crystal; symmetry; case; experiment; method; remark; result
HfGeO4; Cmmm; -; -; LDA; -; hole mass (harmonic mean over directions) 1.615 m_e
W3MoSe6Te2; No. 25; shear strain of +1.8% between the [010] and [001] directions; -; PBE+D3(BJ); -; "hole mass (harmonic mean over directions) 0.979 m_e; energy relative to the unstrained cell 0.517 meV/atom; shear stress 0.430 GPa"
LuYAl2O6; No. 155; under biaxial strain of +2% in the (0001) plane, other dimensions fixed; -; PBE; -; "hole mass (harmonic mean over directions) 0.879 m_e; energy relative to the unstrained cell 12.37 meV/atom; mean in-plane stress, positive in tension 9.729 GPa"
Se; No. 152; -; hole mass 1.4 m_e (trigonal, density-of-states); PBE+D3(BJ); -; hole mass (harmonic mean over directions) 0.234 m_e
Al2Se3; R3; +2.25% biaxial strain in the (0001) plane, other dimensions held; -; PBE+D4; -; "hole mass (harmonic mean over directions) 1.300 m_e; energy relative to the unstrained cell 7.690 meV/atom; mean in-plane stress, positive in tension 2.144 GPa"
SnHfN2; Ima2; -; -; PBE; -; hole mass (harmonic mean over directions) 0.699 m_e
YCl3; -; atomically thin sheet, biaxially strained in plane by -1.5%; -; PBE; -; "hole mass (harmonic mean over directions) 1.547 m_e; energy relative to the unstrained cell 2.395 meV/atom; mean in-plane stress, positive in tension -0.400 N/m"
AlB3As4; No. 187; -; -; r2SCAN+rVV10; -; hole mass (harmonic mean over directions) 0.493 m_e
Ba2ZrTiO6; No. 123; under biaxial strain of -2.25% in the (001) plane, other dimensions fixed; -; PBE; doubtful; hole mass (harmonic mean over directions) 1.226 m_e
SiO2; P6422; -; -; PBEsol; doubtful; hole mass (harmonic mean over directions) 2.970 m_e
Pb2GaNbO6; No. 123; -; -; mBJ; -; hole mass (harmonic mean over directions) 0.619 m_e
Ag2ClI; No. 99; -; -; GFN1-xTB (tight binding); doubtful: it relaxed to a cell whose proportions differ from the given one's by over 8%; hole mass (harmonic mean over directions) 0.880 m_e